Crystal & Space group & System & Theory & Remark & Result \\
\hline
fluorinated (-111) facet of m-ZrO$_2$ carrying 18.0 F per square nanometre & - & ligand transfer F* + AlCl(CH3)2 → Cl* + AlF(CH3)2, which hands Cl to a top Zr atom (originally bonded to 5 F and 3 O), in-plane supercell area: 1.33 nm2 & HSE06-D3(BJ)//r2SCAN+rVV10 & r2SCAN+rVV10 missed its lab check on barriers; a higher saddle may lie on the way; the barrier may be largely the molecule's release from another site; the starting site has a lower form; the surface is metastable, as it has a lower form & reaction barrier with respect to the adsorbed reactant 0.87 eV; transition state energy with respect to the separated reactants -0.74 eV; backward barrier from the adsorbed product state 0.73 eV \\
monoclinic HfO2 & P21/c & Te on O's site, on the O site with 3 Hf neighbours at a mean 2.08 Å, net spin 0 μB at charge +2 and 1 μB at charge +1 & DD-r2SCAN & it has rearranged away from the named sites; a lower electronic state was found; one charge is never the lowest (negative U); such barriers missed their lab check, and real ones can be far lower & Marcus electron-capture barrier, q = +2 0.25 eV \\
first transition state in the aqueous cleavage of the Zn-O bond of Zn(OH)(H2O)2-OZn(OH)(H2O)2 (a cluster model of an oxide of In, Ga, Zn or Sn, such as IGZO or ITO) by HCl & - & 3 further explicit waters, etchant at 1 mol/L, its parts already together, a path on which the metal first binds the new group; at this point: Zn-Cl forms and Zn-O breaks & B3LYP-D4/C-PCM & - & interatomic distance r(Zn-O) for the bond to the departing group 1.998 Å; imaginary-mode frequency ν$_i$ (magnitude) 82 cm-1; Zn-Cl distance (forming bond) 2.917 Å; angle between the forming bond and the leaving-group bond 101 deg \\
BaAg$_5$ & #191 & (10-11)-oriented single crystal, current in the (10-11) plane at 90° to [-12-10], completely diffuse boundary scattering at the surfaces & r2SCAN + a Boltzmann size-effect model & not checked against measurements; its bulk resistivity comes from a calculation that missed its lab check & thin-film resistivity at 295 K and 5 nm thickness 51.2 micro-ohm cm; thin-film resistivity at 295 K and 10 nm thickness 38.3 micro-ohm cm; thin-film resistivity at 295 K and 20 nm thickness 31.9 micro-ohm cm \\
polar orthorhombic (Pca21) HfO2 with Si on 6.25% of the cation sites and uncompensated vacancies on 3.12% of the O sites & - & stress-free, one quasi-random Hf30Si2O62 cell, lowest unconstrained path found for polarization reversal in 32 formula units & HSE06 on r2SCAN+rVV10 geometries & the saddle is unconfirmed & theoretical band gap (at the transition state) 2.21 eV \\
an isolated pair of neutral O and Sn atoms & - & lowest electronic state found, classical scattering by the repulsive part of the potential, by centre-of-mass energy & scalar-relativistic CCSD(T) & not checked against measurements & σ$_m$ at 100 eV 3.08 Å²; σ$_m$ at 300 eV 1.80 Å²; σ$_m$ at 1000 eV 0.891 Å²; σ$_m$ at 3000 eV 0.405 Å² \\
the gas-phase ligand exchange WH2Cp2 + AlH3 → WH3Cp + AlH2Cp & - & - & transition-state theory with Eckart tunneling on PBE0-D3(BJ)//ωB97X-D3(BJ) & not checked against measurements; in ωB97M-V at 300 °C it's limited by the products' separation, so only an upper bound; a ground state's spin is unsure; one step's saddle wasn't found in DFT; needs a change of spin, so may be far slower; strong spin-orbit coupling is left out & log10 of the singlet-channel high-pressure limiting rate coefficient in cm³ molecule⁻¹ s⁻¹ at 100 °C -38.6; log10 of the singlet-channel high-pressure limiting rate coefficient in cm³ molecule⁻¹ s⁻¹ at 200 °C -31.5; log10 of the singlet-channel high-pressure limiting rate coefficient in cm³ molecule⁻¹ s⁻¹ at 300 °C -26.7; log10 of the singlet-channel high-pressure limiting rate coefficient in cm³ molecule⁻¹ s⁻¹ at 400 °C -23.4 \\
initially bare diamond(100), with symmetric dimers (2×1), after adsorbing 23.7 O per nm² & - & 1.01 nm² cell & r2SCAN+rVV10 & a rebuilt layer, which a real surface needn't reach; from a provisional projection; r2SCAN+rVV10's magnetism here may be an artefact & baseline mean ICOHP per surviving C–C back bond, prior to modification, surface C that goes on to bond 1 added O -11.26 eV; bond-averaged ICOHP for intact back bonds from surface C with 1 added O to neighboring C, after modification -10.74 eV \\
clean germanium (001) 2×1 surface under an equibiaxial in-plane strain of −1.5% & - & reaction SiHCl3(g) → SiHCl2* + Cl* (dissociative adsorption; the two halves go to the two atoms of one dimer) at whichever two nearby dimer atoms give the lowest path (bare Ge and bare Ge), 2.48 nm² simulation cell & r2SCAN+rVV10 & - & ZPE shift of the forward reaction barrier, from the adsorbed state -0.02 eV; ZPE correction to the apparent activation barrier, measured from the separated reactants -0.01 eV; ZPE contribution to the adsorption energy of the precursor state before reaction 0.01 eV; ZPE contribution to the overall reaction energy, from the separated reactants to the product 0.01 eV \\
gaseous InMeEt & - & name: ethyl(methyl)indium & B2GP-PLYP-D3(BJ)//ωB97X-D3(BJ) & not checked against measurements & first vertical ionization energy 6.64 eV; adiabatic IE 5.71 eV; electron affinity at the fixed neutral geometry 0.79 eV; EA_ad 1.24 eV; anion VDE 1.46 eV \\
the reaction Ru(OH)* + H* → Ru* + H2O* on Ru(10-11) & - & - & optB88-vdW//rev-vdW-DF2 & this method puts whole depositions too far uphill & ΔE$_{rxn}$ (species adsorbed separately) 0.94 eV \\
CoSi & #198 & P substitutional on Si (PSi) & DFT-PBEsol & not checked against measurements & formation energy relative to the most stable P site in the extreme Co-rich limit, where a native defect has zero formation energy 0.00 eV; formation energy relative to the most stable P site in the extreme Si-rich limit, where a native defect has zero formation energy 0.00 eV; formation energy relative to the most stable P site, at the midpoint of the chemical potential range 0.00 eV \\
the reaction PH* → H* + P* on Si-terminated PtSi(011) (axes b < a < c) & - & - & RPBE//rev-vdW-DF2 & - & activation energy (E$_a$) relative to the adsorbed reactant state 0.57 eV \\
TaP & #109 & suspended 0.6 nm diameter [100]-oriented nanowire, periodic Ta$_3$P$_3$ cell of 6 atoms, current parallel to the wire, at 300 K & PBEsol on rescaled r2SCAN geometries & not checked against measurements & conductance in the ballistic limit (Fermi energy shifted by -0.2 eV) 5.00 G₀; conductance in the ballistic limit (Fermi energy shifted by -0.1 eV) 5.00 G₀; conductance in the ballistic limit (Fermi energy shifted by +0.1 eV) 4.99 G₀; conductance in the ballistic limit (Fermi energy shifted by +0.2 eV) 4.78 G₀ \\
sapphire (Al$_2$O$_3$) & - & vacant O site complexed with a vacant O site (VO–VO), global-minimum configuration found for each charge state & DFT-r2SCAN & not checked against measurements & (0/+) level relative to the valence band maximum 3.57 eV; linear pressure coefficient of ε(+1/0) − E$_{VBM}$ -13 meV/GPa; ∂(E$_{CBM}$ − ε(+1/0))/∂P 62 meV/GPa \\
coherent epitaxial V film on Al(110) & - & - & DFT-PBEsol & the same calculation in r2SCAN+rVV10 missed its lab check on wetting; a layer relaxed to another structure in this method & energy per atom to add ML 2, referenced to strain-free bulk metal 0.38 eV; energy per atom to add ML 3, referenced to strain-free bulk metal -0.36 eV \\
hexagonal ZnO (P63mc) with H substituting for 6.25% of the O atoms (2.6×10²¹ cm⁻³) & - & periodically repeated neutral impurity with 3m point symmetry, at the pure host's r2SCAN lattice constants, SOC not included & TASK on r2SCAN geometries & not checked against measurements; another form is close in energy, and other methods may prefer it & free electrons per dopant 1 \\
gaseous BCl2(NHtBu) & - & name: (tert-butylamino)dichloroborane & r2SCAN-D4//ωB97X-D3(BJ) & not checked against measurements & adiabatic IE 9.01 eV \\
a-InGaZnO (In:Ga:Zn = 1:1:2) & - & H atom (neighbours Zn at 1.76 Å (which has 4 O); nearest O at 2.31 and 2.54 Å) with the most spin in its sphere at interstitial H (charge 0; as H on metal; nearest metals Zn at 1.8 Å, Zn at 2.4 Å, Zn at 2.4 Å, Zn at 2.7 Å and Zn at 3.1 Å) & HSE06 on r2SCAN geometries & a learned potential made the glass; this form is never the stable one in HSE06 & s-projected atomic spin population (PAW sphere) 0.273 electrons \\
rock-salt ZrN & Fm-3m & In on Zr's site & DFT-PBEsol & not checked against measurements & defect relaxation volume 2.0 Å3; biaxial strain coefficient of the formation energy, (001) plane, tensile strain positive -54 meV/%; strain coefficient of the formation energy for uniaxial stress along [100], tension positive -23 meV/% \\
a parallel bilayer of InSe in AbbA BccB stacking & - & under a vertical pressure of 4 GPa, sites lettered from the bottom, anions in capitals & r2SCAN+rVV10 & not checked against measurements & interlayer gap Δz between the interfacial atomic planes 2.656 Å; out-of-plane potential difference (top minus bottom, in vacuum) -5.8 mV; interlayer shear mode (SM) frequency for rigid layers 23.0 cm-1; layer-breathing mode (LBM) frequency for rigid layers 40.7 cm-1; average electrostatic potential at the top-layer atoms relative to the bottom-layer atoms -5.5 mV; electron transfer between the layers (positive when the upper layer gains electrons) 0.83 ×10¹² cm⁻² \\
gas-phase proton-transfer reaction SiCl(CH$_3$)$_3$ + CH$_3$OH → Si(CH$_3$)$_3$(OCH$_3$) + HCl & - & - & ωB97M-V//ωB97X-D3(BJ) & - & ΔH$_r$(T = 298 K) 5.0 kJ mol⁻¹; Gibbs free energy of the products relative to the reactants at 100 °C and 1 bar 8.8 kJ mol⁻¹; Gibbs free energy of the products relative to the reactants at 200 °C and 1 bar 10.2 kJ mol⁻¹; Gibbs free energy of the products relative to the reactants at 300 °C and 1 bar 11.6 kJ mol⁻¹; Gibbs free energy of the products relative to the reactants at 400 °C and 1 bar 13.0 kJ mol⁻¹ \\
a-InGaZnO (In:Ga:Zn = 1:1:4) & - & Ga atom (bonded to 5 O; 3.71 Å from the defect) at an O vacancy (charge 0; the missing O was bonded to 1 In and 3 Zn; nearest metals Zn at 1.5 Å, Zn at 1.7 Å, Zn at 1.8 Å, In at 2.3 Å and Zn at 3.3 Å) & DFT-r2SCAN & such values missed their lab check; a learned potential made the glass & nuclear quadrupole coupling constant C_Q of ⁷¹Ga -13.3 MHz; quadrupolar asymmetry 0.59 \\
the gas-phase dissociation TaF5(PH3) → TaF5 + PH3 & - & - & PBE0-D3(BJ)//ωB97X-D3(BJ) & not checked against measurements & 0 K bond dissociation energy 0.58 eV \\